Task: estimate the r2SCAN result for a Ge atom occupying a Si lattice site neighboring an O vacancy in alpha-quartz silica (lowest formation energy configuration for each q) (remark: not checked against measurements).
Answer: minimum principal component of the elastic dipole tensor for q = 0 (positive = expansive) -8.1 eV, intermediate eigenvalue of the elastic dipole tensor in charge state 0 (positive for lattice expansion) 0.8 eV and maximum eigenvalue of the elastic dipole tensor P_ij for q = 0 (positive = expansive) 2.4 eV

Q: What does r2SCAN+rVV10 give for TiI4 adsorbate on a bare m-HfO2(-111) slab (not dissociated, surface concentration 0.76E14 cm-2) (remark: at best metastable, as a reacted form is lower in r2SCAN+rVV10)?
A: The minimum I-Hf distance between adsorbate I and surface Hf is 3.14 Å, the minimum Ti-O distance between adsorbate Ti and surface O is 1.74 Å and the maximum change in I–Ti bond length upon adsorption is 0.376 Å.